compound	system	theory	remark	result
α-cristobalite SiO2(101) with 4.9 single silanols per nm²	band of the bend of OH bonded to Hf and Si (one mode per cell) at the reacting site before the step O-HfCl3* + O → O-HfOCl2* + Cl (earlier: HfCl4 binds at O-H and loses Cl as HCl), 1.6 nm² cell	PBEsol	not checked against measurements; rough, from few k-points	IR intensity per cell summed over both in-plane directions 120 km/mol
silicon (100)-(2×1) surface with one NH2 group and one hydrogen atom per dimer and the groups lined up on one side of the row	band of the rock of CH3 bonded to C (mixed with the C-C stretch of CH3 bonded to C; the higher in wavenumber of 2 such; 2 modes per cell) at the reacting site after the step N-H* + Hf(NEtMe)4 → N-Hf(NEtMe)3* + HNEtMe, slab model with a cell area of 1.2 nm²	r2SCAN+rVV10	not checked against measurements; the product may have lower forms	infrared intensity I⊥ (per cell, field perpendicular to the surface plane) 1.9 km/mol